Computed values

Crystal & Symmetry & System & Method & Remark & Result \\
\hline
gas-phase reaction WO2Et2 → WO2Et + Et & - & - & PBE0-D3(BJ) & - & W-C bond length to the leaving ligand in the reactant 2.105 Å; cumulative Wiberg-Mayer bond order of the leaving ligand to the remaining fragment 0.83; relaxed force constant of the breaking bond 243 N/m; sum of Bader atomic charges over the leaving ligand in the reactant -0.36 e; unrelaxed electronic dissociation energy 368 kJ mol⁻¹ \\
gas-phase diatomic LaS dissociating to La + S & - & - & B2GP-PLYP-D3(BJ)//ωB97X-D3(BJ) & not checked against measurements; includes a large, rough spin-orbit shift; spin-contaminated; an atom's spin-orbit lowering may be too small & BDE(0 K) 5.89 eV \\
clean ruthenium (0001) surface & - & reaction HfCp(NMe2)3 → C11H22HfN3* + H* (by C-H scission; HfCp(NMe2)3 = (cyclopentadienyl)tris(dimethylamido)hafnium) at a full inhibitor layer of methanesulfonic acid (bound by MeSO3H → CH3SO3* + ½ H2; 5.7 per nm²), less one molecule per cell,, supercell area 1.57 nm², p$_{gas}$ = 10 Pa & transition-state theory on rev-vdW-DF2//r2SCAN+rVV10 & not checked against measurements; the inhibitors move aside, over an unknown barrier; with estimated vibrations & k$_{B}$ T² d ln k/dT for the reaction from the adsorbed state at 250 °C 1.04 eV; log10 of the rate constant from the adsorbed state in s⁻¹ at 250 °C -1.7; log10 of the reactive sticking coefficient at 250 °C -16.3 \\
beta-N$_{4}$Si$_{3}$ & P6$_{3}$/m & As-on-Si substitution (As$_\text{Si}$), q = -1, As relaxed off-site to a vacancy–interstitial-like geometry, no electron–phonon scattering, isotropic average & PBEsol (partly with r2SCAN force constants) + T-matrix and Boltzmann transport & the same calculation in r2SCAN missed its lab check on dopants that give free carriers; the defect's scattering is probably a little low; may not be converged in the phonon mesh; this method makes the pure crystal's conductivity far too high & κ$_{L}$ at 300 K with 1 × 10¹⁷ defects/cm³ 162 W m-1 K-1; phononic thermal conductivity at 300 K with 1 × 10¹⁸ defects per cubic centimeter 158 W m-1 K-1; phononic thermal conductivity at 300 K with 1 × 10¹⁹ defects per cubic centimetre 132 W m-1 K-1; lattice thermal conductivity κ$_{L}$ (300 K, 1e20 defects/cm³) 67.8 W m-1 K-1; κ$_{lat}$(300 K) at a defect concentration of 1×10²¹ cm⁻³ 25.2 W m-1 K-1 \\
amorphous SiOₓ with x = 1.5 (modelled as Si44O66) & - & one H2 molecule, at one cell's lowest site, centred 3.05 Å from the nearest atom of the undisturbed glass, closest contact H to O 2.89 Å & PBE0-D3(BJ) on r2SCAN+rVV10 geometries & not checked against measurements; the glass is a bond-switching model & E(host + dissolved gas) − E(host) − E(free gas) -0.16 eV \\
OH adsorbed on PtSi(011) with Si termination (axes b < a < c) & - & lateral cell area: 1.58 nm² & r2SCAN+rVV10//rev-vdW-DF2 & not checked against measurements & E$_{form}$ per adsorbate (mean, 0.6 nm⁻², reference states H$_{2}$O(g), H$_{2}$(g)) -1.70 eV; E$_{form}$ per adsorbate (mean, 5.1 nm⁻², reference states H$_{2}$O(g), H$_{2}$(g)) -1.77 eV \\
gaseous Se(CF3)2 & - & name: bis(trifluoromethyl)selenium & B2GP-PLYP-D3(BJ)//ωB97X-D3(BJ) & not checked against measurements & adiabatic ionisation energy 10.11 eV; electron affinity E(optimized neutral) − E(optimized anion) 0.83 eV; vertical photodetachment energy of the anion 2.74 eV \\
NNb$_{2}$ & P$\bar{3}$1m & Cu hopping between interstitial positions & optB86b-vdW on r2SCAN geometries & not checked against measurements & migration barrier within the (001) plane 1.38 eV; upper bound on the barrier to 3D long-range migration, E$_{m}$ 2.82 eV; dissolution energy of Cu at the rate-limiting saddle point (reference: bulk copper) 5.33 eV \\